ωB97X-D3(BJ) gives the transition state of the gas-phase ligand exchange Co(Me-amd)2 + SiH2Cl2 → Co(Me-amd)Cl + SiH2ClN(C(CH3)(NCH3))(CH3) (quartet path, step 2 of 2; Me-amd: N,N'-dimethylacetamidinate) an α minus β electron population on the first reactant's atoms of 2.89. rev-vdW-DF2 gives the band of the skeletal bend at B bonded to two F and Ru (mixed with the Ru-F stretch of F bonded to B and Ru; the higher in wavenumber of 2 such; one mode per cell) at the reacting site before the step F* + BF2* → BF3 (earlier: BF3 dissociates at its bond to F) on Ru(0001) with no preadsorbed species (1.0 nm² cell) (remark: such values missed their lab check in r2SCAN+rVV10) a band position (harmonic approximation) of 545 cm^-1. r²SCAN gives a (101)-oriented surface of tetragonal RuO2 [P4_2/mnm] (rutile-type structure, 15.3 Å slab, relaxed in the 1×1 cell, cut between atomic planes 0.99 Å apart, with O outermost on both sides, for the O atom 2.49 Å below the outermost atom) a vertical shift from the bulk lattice site (positive towards the vacuum) of -0.01 Å, a displacement parallel to the surface from the ideal bulk site of 0.01 Å, a Bader charge of -0.87 e and a closest O-Ru contact of 1.921 Å. RPBE ΔSCF on r2SCAN+rVV10 geometries predicts that a Cl atom (in Cl4W; bonded to W, and to Si of the surface) of reacted WCl5 (split into Cl4W (on Ni and Si) and Cl (on Si)) on bare Pnma-NiSi(010) (shortest cell edge along b) (coverage 0.89 per nm²) (remark: its lab check passed, but had no case like this; the thin slab distorts; the surface is metastable, as it has a lower form; other products may be lower) has a Cl 2p3/2 core-level binding energy relative to EF (calibrated against one experimental peak) of 199.12 eV.